First-principles data

According to PBE0-D3(BJ), gaseous InEt2(hmds) (hmds: bis(trimethylsilyl)amido) has a dipole moment μ of 1.67 D, an energy of the highest occupied molecular orbital of -6.20 eV, a calculated HOMO-LUMO energy gap of 5.56 eV, a zero-point correction of 936.5 kJ mol⁻¹, a standard molar entropy at 298 K of 705 J/(mol K) and a harmonic ν̃ of the most intense IR band of 1048 cm⁻¹.
According to DFT-PBEsol, gadolinium-doped wurtzite AlN (8.33% of cation sites) ((0001) film, +1% biaxial strain, one Al44Gd4N48 SQS, single-domain) (remark: not checked against measurements) has an e33 piezoelectric coefficient of 1.93 C/m², an e31 piezoelectric coefficient of -0.63 C/m², an e15 piezoelectric coefficient of -0.29 C/m² and a substrate-clamped piezoelectric coefficient (e31,f) of -1.38 C/m².
According to r2SCAN+rVV10 with PBEsol's Born charges and ε∞, rutile TiO2 with 1 Ti replaced by Sr and 2 interstitial hydrogen in a supercell of 8 formula units (clamped single-domain crystal at 0 K, lowest-energy atomic arrangement found, optimized at zero stress, space group Cm, referred to ideal rutile axes a ≤ b) (remark: this method missed its lab check; the rutile cell is partly reconstructed; functionals disagree on how polar it is; undoped rutile TiO2 comes out much too soft) has a smallest principal value of the zero-frequency dielectric tensor of 15.9, a principal static dielectric constant ε_2 (ε_1 ≤ ε_2 ≤ ε_3) of 35.5 and a highest principal value of the static permittivity tensor of 73.0.
According to r2SCAN+rVV10, bis(dimethylamino)dimethylsilane adsorbed on bare Mo(110) surface (1.12 nm² surface unit cell) (remark: crowded by its periodic images) has a shift in the slab cell's dipole moment caused by adsorption (positive end towards vacuum counted as positive) of 0.75 e Å, a Δφ on adsorption of -1.24 eV, a shift in the adsorption energy due to zero-point vibrations of -0.04 eV and an entropy of adsorption in the harmonic approximation at 250 °C and 1 bar of -256 J/(mol K).
According to HISS, the niobium interstitial in diamond cubic silicon (#227) (total magnetization (μB): 1 for q = 0, 0 for q = -1) (remark: this method missed its lab check) has a (0/1-) level relative to the valence band maximum of 1.25 eV and a (0/1-) level's depth below the conduction band minimum of 0.17 eV. In the lab, Si (Fd-3m) shows a defect level below the conduction band of 0.28 eV (single crystal, for Nb, acceptor, interstitial, DLTS).
At the DFT-r2SCAN level, an O atom (bonded to 3 In and 1 Ga; 3.51 Å from the defect) at interstitial H (charge +1; as a hydroxyl; nearest metals Ga at 2.5 Å, Ga at 2.6 Å, In at 2.7 Å, In at 2.8 Å and In at 2.9 Å) in amorphous InGaO_x (In/Ga = 2/1) (remark: such values missed their lab check; a learned potential made the glass) shows a ¹⁷O C_Q of -3.28 MHz and a η_Q of 0.70.
According to r2SCAN + SOC, CsCl-type YIn (structure optimized with r2SCAN) has a v_F (Fermi-surface average) of 6.45 ×10⁵ m/s.
According to LAK, C replacing N in the TiN(001)/m-ZrO2(010)/TiN(001) stack with 5.5 additional O per square nanometre (electrode termination layer at interface 1, number of Ti neighbours = 5, sheet density 9.2×10¹³/cm²) (remark: one site in one model) has an atoms-in-molecules (AIM) net charge on the carbon atom of -1.81 e.
According to PBE0-D3(BJ), the gas-phase reaction CHBr3 → CBr3 + H has a BDE at 298 K of 373.1 kJ mol⁻¹ and an entropy of reaction at 298 K and 1 bar of 121 J/(mol K).
According to r2SCAN+rVV10, HCl adsorbed on GaN(10-10), with one F on each top Ga and one H on each top N (coverage 1.01 per nm², reacted: split into Cl (on Ga) and HF (with F from the surface, unbound), 1 Cl-H bond opened) (remark: not checked against measurements; other products may be lower) has an energy of reactive adsorption from the gas phase, negative for exothermic adsorption of -0.85 eV.
At the r2SCAN+rVV10 level, hexafluoroacetylacetone (enol) adsorbed on bare InP(110) (associative (non-dissociative) adsorption at 0.68 nm⁻²) shows a surface deformation energy of 0.53 eV, an adsorbate deformation energy of 1.91 eV, an interaction energy of the deformed adsorbate and surface of -3.69 eV and a change in nonlocal dispersion energy on adsorption of -0.53 eV.
According to transition-state theory on rev-vdW-DF2//r2SCAN+rVV10 (no better than guessing on published processes), the initial uptake of tricarbonyl(trimethylenemethane)ruthenium after the inhibitor bis(dimethylamino)dimethylsilane (100 Pa; a layer with a one-molecule gap in each cell wherever it stays, which leaves SiOCH with none) on TiN(111), with a full layer of O in the places of the next N, and H on one O in three versus methylated amorphous SiO2 (a model of SiOCH), with 2.8 Si-CH3 and 1.4 OH per nm² (10 Pa precursor partial pressure) (remark: this method missed its lab check on sticking probabilities; first steps on ideal surfaces, not a film's selectivity; one patch of a glass that a learned potential made; the slab may have a lower form; this approach missed its lab check on selectivity; uptake on SiOCH may be too low; uptake on oxidised TiN is rough) has an orders of magnitude in uptake-rate ratio, oxidized TiN over SiOCH, at 150 °C of -4.8.
At the ωB97M-V//ωB97X-D3(BJ) level, the GeH⁺ + SiH3⁻ channel in the electron-impact ion-pair dissociation of gas-phase GeH(SiH3) (remark: not checked against measurements) shows a thermodynamic threshold (T = 0 K) of 8.66 eV.
At the HSE06 ΔSCF on r2SCAN+rVV10 geometries level, a surface Hf atom (bonded to 6 O, and to Cl of the adsorbate; 1.4 Å below the adsorbate-free surface's top heavy atom; one of 3 alike) beside the adsorbed product of the step HfCl4 → HfCl3* + Cl* on clean (-111) face of HfO2 in the monoclinic phase (adsorbed at a surface density of 0.76 × 10¹⁴ per cm²) (remark: its lab check passed, but had no case like this; its calibration, in a metal, may not carry over; the product may have lower forms; less sure for a transition metal in a compound) shows a BE(Hf 4f7/2) relative to E_vac of the surface prior to adsorption (single-line experimental calibration) of 21.64 eV.
At the r2SCAN ΔSCF on r2SCAN+rVV10 geometries level, a surface O atom (bonded to H and 2 Al, and to Hf of the adsorbate; donating 2 H bonds to O; level with the adsorbate-free surface's top heavy atom; one of 3 alike) beside intact adsorbed HfBr4 on hydroxylated α-Al2O3(0001) (15.3 bridging OH/nm²) (adsorbed at a surface density of 0.73 × 10¹⁴ per cm²) (remark: its lab check passed, but had no case like this) shows a BE(O 1s) relative to E_vac of the surface prior to adsorption (single-line experimental calibration) of 536.15 eV, an O 1s CLS relative to the substrate component of 1.91 eV, an initial-state term of ΔE_B(O 1s) relative to the substrate line of 1.62 eV and an O 1s XPS shift due to final-state effects, measured from the substrate's own peak of 0.29 eV.
According to DD-RSH-CAM, Ca on Ti's site in rutile TiO2 (P42/mnm) has a Ca–O nearest-neighbour bond length for charge 0 of 2.11 Å, a Ca off-site displacement, q = 0 of 0.37 Å, a Ca–O nearest-neighbour bond length for charge -1 of 2.18 Å, a Ca off-site displacement, q = -1 of 0.07 Å, a Ca–O nearest-neighbour bond length for charge -2 of 2.19 Å and a Ca off-site displacement, q = -2 of 0.01 Å.
At the PBE0-D3(BJ) level, the gas-phase reaction ScCp2(iPr) → ScCp2 + iPr shows a R(Sc-C_LG) in the reactant, LG = leaving group of 2.221 Å, a total Wiberg-Mayer bond index to the leaving ligand of 0.68, a relaxed bond stiffness (inverse compliance) of the bond being cleaved of 146 N/m, a QTAIM charge of the leaving ligand in the reactant of -0.57 e and a vertical electronic dissociation energy (unrelaxed fragments) of 284 kJ mol⁻¹.
At the ωB97M-V/C-PCM//B3LYP-D4 level, the breaking of the Si–N bond by two molecules of aqueous HF in a Si(OH)3-NH2 cluster representing silicon nitride (3 extra explicit H2O, [preassociated etchant] = 1 M, associative mechanism) (remark: this method missed its lab check; the change with temperature is unreliable; ωB97M-V's Si-N barriers are far below those from measured etch rates) shows a common logarithm of the transition-state theory (TST) rate per bond per second with 1 molar pre-associated etchant at 80 °C of 11.0.
At the DFT-r2SCAN level, gold (#225) (shear plane (001), shear direction [110], remaining stresses zero) shows a linear-elastic shear modulus of 23.9 GPa.
According to r2SCAN ΔSCF on r2SCAN+rVV10 geometries, a surface Si atom (bonded to 4 Ni and Si, and to Br of the adsorbate; 0.1 Å above the adsorbate-free surface's top heavy atom; one of 2 alike) beside reacted Br2 (split into 2 × Br (on Si)) on NiSi(010) (clean surface, Pnma indexing, b = shortest axis) (adsorbed at a surface density of 0.89 × 10¹⁴ per cm²) (remark: its lab check passed, but had no case like this; the thin slab distorts; the surface is metastable, as it has a lower form; other products may be lower) has a binding energy of the Si 2p3/2 photoemission line (zero at the Fermi level, calibrated using one measured line) of 99.76 eV, a Si 2p3/2 CLS relative to the substrate component of 0.20 eV, an initial-state term of ΔE_B(Si 2p3/2) relative to the substrate line of 0.14 eV and a Si 2p3/2 XPS shift due to final-state effects, measured from the substrate's own peak of 0.06 eV.
According to DFT-PBEsol, ytterbium-doped Hf0.5Zr0.5O2, antipolar orthorhombic phase (Pbca), 6.25% of cation sites doped, 1.56% of oxygen sites vacant as compensation (stress-free, Hf15Zr15Yb2O63 SQS supercell, one configuration) (remark: not checked against measurements) has an energy relative to the polar orthorhombic Pca2_1 phase of -10.7 meV per formula unit.
According to harmonic transition-state theory on RPBE//rev-vdW-DF2, the formation of CH3C(O)CHC(CH2)O* + OH* from acac* + O* on the Ni(111) facet (acac: acetylacetonate) (remark: no saddle was found on the path) has a log10 of the forward reaction rate per site in s⁻¹ at unit coverages and 200 °C of 3.9, a log10 of the forward reaction rate per site in s⁻¹ at unit coverages and 300 °C of 5.6, a log10 of the forward reaction rate per site in s⁻¹ at unit coverages and 400 °C of 6.8 and a log10 of the reverse rate constant in s⁻¹ at 300 °C, per site at unit coverages of 7.0.
According to HISS, V_O with added H near the a-Al2O3/a-InGa3Zn2O8 interface (depth in a-InGa3Zn2O8 = 0.3 Å, relative to interface 1) (remark: one site in one model; not checked against measurements) has an E_b(H) at constant q = +1 (vs. free H atom, E_b > 0 means bound) of 3.15 eV and a binding energy of H relative to a free H atom (positive if bound), Fermi level at the CBM of amorphous InGa3Zn2O8 of 2.03 eV.
At the ωB97M-V//r2SCAN+rVV10 level, H2O adsorbed on a full inhibitor layer of acetylacetone (enol) (bound by Hacac + OH* → C5H7O2* + H2O; 4.1 per nm²) on amorphous MoO3 with 4.1 OH per nm² (a model of molybdenum's native oxide) (1.46 nm² cell) (remark: r2SCAN+rVV10 missed its lab check on layers' densities and losses; includes a rearrangement of the surface; one patch of a glass that a learned potential made; the inhibitor has turned some surface atoms into loose molecules, and may etch) shows an E_ads of the molecule (negative = bound) of -0.97 eV.
According to RPBE-D3//r2SCAN+rVV10, CoCp(CO)2 adsorbed on β-Si3N4(0001) with 6.0 OH and 6.0 NH per nm² (associative (non-dissociative) adsorption at 0.67 nm⁻²) (remark: not checked against measurements; the surface is metastable, as it has a lower form) has an E_ad (negative values indicate attraction to the surface) of -0.59 eV.
According to r2SCAN on r2SCAN+rVV10 geometries, a Xe atom (no bond to the surface) of reacted XeF2 (split into Xe (with no bond to the surface), CH3F (with CH3 from the slab, with no bond to the surface) and F (on Si)) on amorphous SiO2 bearing 4.1 silicon-bound CH3 groups per square nanometer (adsorbed at a surface density of 0.69 × 10¹⁴ per cm²) (remark: one small patch, and a learned potential made the glass; other products may be lower) has a Bader charge on Xe in the ground state of 0.02 e, a Bader charge on Xe in the core-hole state, including the charge of the hole of 0.97 e and a core-hole-induced increase in the adsorbate's Bader electron count (overestimates CT) of 0.06.
At the ωB97X-D3(BJ) level, the reaction of Ga(C2H5)3 with HCOOH to form Ga(C2H5)2(HCOO) and C2H6 in the gas phase shows a newly formed Ga–O bond distance in product 1 of 2.06 Å, a Mayer's bond order for the new gallium-oxygen bond in the first-listed product of 0.98, a Hirshfeld charge of Ga in the first product of 0.52 e, a H-C bond length in the second product (bond formed by the reaction) of 1.10 Å and a MBO(H–C) for the new bond in the second product of 0.98.
At the RPBE//rev-vdW-DF2 level, the reaction TiH(N(CH3)2)2Cl* + H* → Ti(N(CH3)2)2Cl* + H2* on Al-terminated γ-TiAl(110) (remark: this method puts whole depositions too far uphill) shows a reaction energy at infinite separation of the adsorbed species of 0.67 eV.
At the r2SCAN+rVV10 level, Te-doped monoclinic ZrO2 (P21/c) with 6.25% of cation sites substituted (stress-free, Zr30Te2O64 SQS supercell, one configuration) (remark: not checked against measurements) shows an energy relative to the polar orthorhombic Pca2_1 phase of -34.5 meV per formula unit.
At the DFT-HSE06 level, the strontium rhodium boride Sr2Rh5B4 (#69) (r2SCAN-relaxed structure, a < b < c) shows an areal ballistic conductance for transport normal to the (111) plane of 0.365 ×10¹⁵ S/m².
At the rev-vdW-DF2//r2SCAN+rVV10 level, the reaction [C4H9S]* + AlCl3 → Cl* + [C4H9S]AlCl2* at a full inhibitor layer of butanethiol (bound by BuSH → C4H9S* + ½ H2; 5.7 per nm²), less one molecule per cell, on bare Ru(0001) (1.57 nm² cell) (remark: not checked against measurements; a higher saddle may lie on the way; an unconfirmed saddle) shows an E_TS relative to the separated reactants of -1.35 eV and an activation barrier relative to the adsorbed state of 0.67 eV.
According to optB88-vdW//rev-vdW-DF2, adsorbed SiHCl3 on Co/Si-terminated CoSi(100) (remark: the same calculation in rev-vdW-DF2 missed its lab check; a pose with a barely broken bond is lower; some starts fell apart, so it may be short-lived) has an adsorption energy, with more negative values meaning stronger binding of -1.19 eV and a formation energy referenced to gas-phase HCl, SiH4 and H2 of -3.69 eV.